Simulation summary

We ran transition-state theory on PBE0-D3(BJ) on r2SCAN+rVV10 geometries on one He atom in SiO2 glass (remark: not checked against measurements; a learned potential made the glass; uncertain by an order of magnitude or more) and found that its log10 P (P in mol m⁻¹ s⁻¹ Pa⁻¹, dilute gas, 25 °C, median of 5 cells) is -16.4, its log10 P (P in mol m⁻¹ s⁻¹ Pa⁻¹, dilute gas, 200 °C, median of 5 cells) is -15.2, its log10 P (P in mol m⁻¹ s⁻¹ Pa⁻¹, dilute gas, 400 °C, median of 5 cells) is -14.5 and its log10 P (P in mol m⁻¹ s⁻¹ Pa⁻¹, dilute gas, 900 °C, median of 5 cells) is -13.8. When one CO2 molecule in non-crystalline silicon oxycarbide containing 9 atom % C but no H (simulation cell Si42C10O64) (one amorphous cell, at its Si7O7 ring bottleneck, nearest atom 2.27 Å from the center in the gas-free matrix, minimum penetrant–matrix distance C–O 2.43 Å) is calculated with transition-state theory on r2SCAN+rVV10 (remark: not checked against measurements; the glass is a bond-switching model; may hold only below about 10^3 Pa; for the intact gas, which may also react with the glass; uncertain by an order of magnitude or more; a real film may be far more permeable), the decadic logarithm of the gas permeability coefficient in mol·m⁻¹·s⁻¹·Pa⁻¹ for that cell at infinite dilution and 25 °C is -27.9.